Computed values

[r2SCAN] Zr3TiO6Te2 (Pm), on the lattice of Zr3TiO6Se2: nearest-neighbor distance averaged over all atoms = 2.111 Å, Te-site bond distance averaged over the first neighbor shell = 2.798 Å